Calculated properties

crystal & space group & case & functional & remark & result \\
\hline
Ga4 Ge1 O8 & C2/m, no. 12 & temperature: 300 & Boltzmann equation in PET-MAD, on a structure that the potential relaxed and DFT didn't & - & Tr(κ$_{L}$)/3 at 300 K (BTE, ML interatomic potential) 14.33 W/m·K; maximum directional lattice thermal conductivity κ$_{lat}$ at T = 300 K (BTE with MLIP force constants) 22.11 W/m·K; lowest directional lattice thermal conductivity at 300 K from the Boltzmann transport equation with a machine-learning interatomic potential 9.52 W/m·K; anisotropy factor κ$_{lat}$(max)/κ$_{lat}$(min) at T = 300 K from the BTE with MLIP force constants 2.32; average isotopically pure lattice thermal conductivity at 300 K (BTE, machine-learning potential) 14.51 W/m·K; mean relative phonon linewidth at 300 K (BTE, machine-learning potential) 1.42 % \\
Hf4 Ir4 Pt3 Sb7 Sc3 & R3m, no. 160 & - & Meep, on r2SCAN with the gap of HSE06 & - & wire-grid PER at 365 nm 65.6 dB; optical transmission through the wire-grid polarizer (WGP) at 365 nm 57 % \\
Sb1 Sc1 Se3 & Pnma, no. 62 & - & r2SCAN+rVV10 & - & ΔE$_{f}$ -1.13 eV per atom \\
3C-germanium carbide & - & - & HISS & - & computed HISS band gap 2.84 eV; computed HISS minimum direct gap minus fundamental gap 2.41 eV \\
Ti$_{2}$InC MAX phase & - & - & PBEsol & - & resistivity of a square wire of width 8 nm at 300 K 18.3 uOhm cm \\
Cl5 F3 Ge1 Nb1 & P$\bar{1}$, no. 2 & - & G₀W₀@r2SCAN, before the exciton & - & computed E$_{g}$ (G0W0, no excitonic correction) 4.37 eV \\
LiGe2Br5 & Imm2 & (001) surface & r2SCAN+rVV10 & - & specific surface energy 0.15 J m-2 \\
ZnAl3 & Pm-3m & (110) surface & r2SCAN & - & specific surface energy 0.96 J m-2 \\
LaSmCu2O4 & R-3m & - & HSE06 & 4f levels left out & computed minimum direct band gap 3.94 eV \\
Ag1 As1 Rb2 Se4 & Fddd, no. 70 & - & r2SCAN+rVV10 & - & computed E$_{gap}$ 0.98 eV \\
Cu3 O2 & Cmmm, no. 65 & - & r2SCAN+U & - & bulk modulus K 85 GPa \\
Li4ScZn12Al12 & I-43m & - & r2SCAN & - & bulk modulus K 77 GPa \\
Au4 Ge3 & I4$_{1}$/amd, no. 141 & - & r2SCAN & - & atomic volume 20.3 Å3/atom \\
lithium gallium disulfide & I$\bar{4}$2d, no. 122 & - & r2SCAN+rVV10 & - & ΔE$_{f}$ -1.19 eV per atom \\
(001)-oriented Li2 Mg1 Nb2 O8 Ta2 surface & Pm, no. 6 & - & r2SCAN & may be polar & specific surface energy 1.82 J m-2 \\
Cs8ZnIn10 & P4/nnc & - & r2SCAN & - & net magnetic moment μ 0.00 μB/atom \\
ZnBeSe2 & R3m & - & r2SCAN+rVV10 & - & net magnetic moment μ 0.00 μB/atom \\
Cl4 Na2 Sn1 & Fmm2, no. 42 & - & r2SCAN+rVV10 & - & elastic shear modulus 9 GPa; Young's modulus (Y) 24 GPa \\
HgNbHS2 & P-6m2 & - & HSE06 & - & computed minimum direct band gap 0.63 eV \\
Se1 Ta2 & P4/mmm, no. 123 & - & r2SCAN & - & mass density 12.38 g/cc; signed distance to the hull of all other phases (positive above) 25 meV atom⁻¹; cohesive energy of the solid 6.65 eV per atom; DOS at E$_{F}$ 0.56 per eV per atom \\
(001)-oriented Ag1 As1 O5 Ti1 surface & Pna2$_{1}$, no. 33 & - & r2SCAN+rVV10 & - & specific surface energy 0.87 J m-2 \\
Ge18 Hg3 N20 O6 & P$\bar{6}$, no. 174 & - & r2SCAN & - & mass density 5.58 g/cc; cohesive energy of the solid 4.35 eV per atom; DOS at E$_{F}$ 0.04 per eV per atom \\
Ag3 Ge2 P6 Si3 & I$\bar{4}$3m, no. 217 & - & r2SCAN+rVV10 & - & net magnetic moment μ 0.00 μB/atom \\
Be2 Ge1 S4 & I$\bar{4}$2m, no. 121 & - & r2SCAN & - & elastic shear modulus 47 GPa; Young's modulus (Y) 113 GPa \\
cinnabar-type HgSe & P3121 & (0001) surface & r2SCAN+rVV10 & - & specific surface energy 0.40 J m-2 \\
N4 Nb3 Ti1 & Pm$\bar{3}$m, no. 221 & - & r2SCAN & - & atomic volume 10.5 Å3/atom \\
(210)-oriented Ca1 Li1 O1 surface & P4/nmm, no. 129 & - & r2SCAN & - & work function Φ 2.40 eV \\
Li3Hg5Bi & P-62m & (10-10) surface & PBEsol & - & specific surface energy 0.49 J m-2 \\
CrGe5Te6Se & R3m & - & r2SCAN & the magnetic order is undecided & net magnetic moment μ 0.00 μB/atom \\
Cl2 S3 Sn2 Te1 & P1, no. 1 & - & r2SCAN+rVV10 & - & computed E$_{gap}$ 0.00 eV \\
Ca1 H3 Rh1 & Pm$\bar{3}$m, no. 221 & spin-orbit: if heavy & r2SCAN & - & electrical resistivity of a square nanowire 8 nm wide at 300 K (r2SCAN, with any SOC correction) 4.6 uOhm cm \\
As2 In2 Sr1 & P6$_{3}$/mmc, no. 194 & - & r2SCAN+rVV10 & - & elastic shear modulus 33 GPa; Young's modulus (Y) 82 GPa \\